Within r2SCAN+rVV10, CsPbBr3 (112) (Pnma) is found to have a surface energy of 0.3 J/m².